Calculated properties

tetragonal NaAlSi (P4/nmm), relaxed using the r2SCAN functional; r²SCAN + Boltzmann transport with a constant relaxation time (remark: this method missed its lab check on Hall coefficients for a constant mean free path; a component's sign depends on the scattering that is assumed; so anisotropic that a polycrystal's value can lie far from the mean); ordinary low-field Hall coefficient R_H for B ∥ a at 295 K (negative for electrons): 101 ×10⁻¹⁰ m³/C; low-field ordinary R_H (295 K, H ∥ c): -39.1 ×10⁻¹⁰ m³/C; direction-averaged ordinary low-field Hall coefficient R_H at 295 K (negative for electrons): 54.3 ×10⁻¹⁰ m³/C
Si–O bond scission in aqueous Si(OSiH₃)F₂-OSiH₃, a molecular model of SiO₂, by H2O with the aid of HF, +3 explicit H2O, 1 M etchant, associative route, 2nd alternative to the lowest route found; ωB97M-V/SMD//B3LYP-D4 (remark: this method missed its lab check); largest free energy barrier at 25 °C measured from the reactants or any preceding minimum: 65.1 kJ/mol
gas-phase silylation reaction RuOF₄ + SiH₄ → RuO(SiH₃)F₃ + HF; ωB97X-D3(BJ); H-F bond length in the second product (bond formed by the reaction): 0.93 Å; H-F Mayer BO (bond formed, product 2): 0.97
amorphous Ga2O3, O atom (bonded to 3 Ga; 3.81 Å from the defect) at an O vacancy holding one H (charge -1; as H on metal; the missing O was bonded to 4 Ga; nearest metals Ga at 1.9 Å, Ga at 2.1 Å, Ga at 2.2 Å, Ga at 2.3 Å and Ga at 3.2 Å); r²SCAN (remark: not checked against measurements; a learned potential made the glass; metals trap two of the electrons, and in HSE06 such forms are almost never as stable as charge +1; without the cell's charged background, about 0.2 eV higher per unit of positive charge; with the core hole its sign may differ); initial-state oxygen 1s core-electron binding energy minus its mean value in the film without defects: 0.53 eV; initial-state O 1s core-level binding energy shift relative to the same atom in the defect-free structure: 0.26 eV
a-TiO₂ with a surface OH coverage of 4.1 per nm², reaction O-H* + MoCl5 → O-MoCl4* + HCl, cell footprint 1.46 nm², gas pressure set to 10 Pa; transition-state theory on HSE06-D3(BJ)//r²SCAN+rVV10 (remark: r2SCAN+rVV10 missed its lab check on sticking probabilities; includes a surface proton's move; one patch of a glass that a learned potential made; with estimated vibrations); log10 of net reaction events per site per second at 150 °C, disregarding competing reactions: 4.2; log10 of net reaction events per site per second at 250 °C, disregarding competing reactions: 4.1; log10 of net reaction events per site per second at 350 °C, disregarding competing reactions: 4.1; log10 of net reaction events per site per second at 450 °C, disregarding competing reactions: 4.1
lone lithium adatom on suspended monolayer 1H-MoSe₂ with one oxygen dopant replacing an Se atom of the upper face; rev-vdW-DF2 on r²SCAN+rVV10 geometries (remark: not checked against measurements); crossing barrier from the upper face to the lower face, with the landed adatom as initial state: 3.88 eV; permeation barrier through the sheet from the lower side, relative to the adsorption site where the atom lands: 3.34 eV
pyridine adsorbed on a free monolayer of WS2, associative (non-dissociative) adsorption at 0.72 nm⁻²; HSE06-D3//r²SCAN+rVV10 (remark: not checked against measurements); adsorption energy, defined as E(adsorbate/surface) − E(surface) − E(free adsorbate): -0.68 eV
cubic diamond (carbon), substitutional molybdenum atom, defect conc. 1E20/cm³, zero charge, 2 unpaired e⁻; r²SCAN + T-matrix and Boltzmann transport (remark: this method missed its lab check; leaves out scattering by the defect's spin or reorientation); LTC at 300 K with the defect modelled solely by its mass difference ΔM: 553 W/m-K; κ_lat at 300 K with the defect modeled as a pure force-constant perturbation: 690 W/m-K
bare Ru(0001), C atom (in C8H24N4Ta; bonded to 3 H and N; one of 8 alike) of the adsorbed product of the step Ta(NMe2)5 → Ta(NMe2)4* + NMe2*, coverage 0.99 per nm²; r²SCAN ΔSCF on r²SCAN+rVV10 geometries (remark: not checked against measurements; the product may have lower forms); C 1s core-electron binding energy shift ΔCEBE relative to C with 3 H and N as bonded neighbours in Ta(NMe2)5 vapour, after adding the work function of the surface without the adsorbate: 0.11 eV; initial-state part of the C 1s shift (relative to C bonded to 3 H and N in gaseous Ta(NMe2)5, after adding the adsorbate-free surface's work function): 2.36 eV; final-state (screening) part of the C 1s shift (relative to C bonded to 3 H and N in gaseous Ta(NMe2)5, after adding the adsorbate-free surface's work function): -2.25 eV
regular As-As bond near the Al₂O₃/As-terminated In₀.₅Ga₀.₅As(001) interface, 1.2 Å into the In0.5Ga0.5As from interface 2, the lower As-terminated (001) face of In0.5Ga0.5As against Al2O3, total charge 0, reaction: As-As + H2O → As-OH + H-As; HISS (remark: one path at one site in one model; an end point may not be fully relaxed; more than one step, with one saddle converged; the path dips below its start; not checked against measurements); energy barrier from the initial state to the transition state: 0.71 eV
Al(CH₂CHCH₂)I₂ on the Al/Ni-terminated (110) surface of NiAl; detailed balance with unit sticking on r²SCAN+rVV10//rev-vdW-DF2 (remark: the same calculation in rev-vdW-DF2 missed its lab check on binding energies; a bond is so stretched that an adsorbate may be little more than its pieces; some starts fell apart, so it may be short-lived); base-10 logarithm of the desorption rate constant in s⁻¹ at 200 °C: -8.6; base-10 logarithm of the desorption rate constant in s⁻¹ at 300 °C: -4.0; base-10 logarithm of the desorption rate constant in s⁻¹ at 400 °C: -0.7
nitrogen incorporated in place of oxygen in an amorphous oxide of In, Ga and Zn in the atomic ratio 3:1:2, O site, original bond lengths Zn–O 1.93 Å, In–O 2.17 Å, Zn–O 2.22 Å, In–O 2.26 Å, E_F at the CBM, referenced to ½N₂ and ½O₂; HISS (remark: a learned potential made the glass; not checked against measurements, and a related check on crystals missed; a single hole may be bound too weakly; one site in one model); E_form, charge state 0: 4.90 eV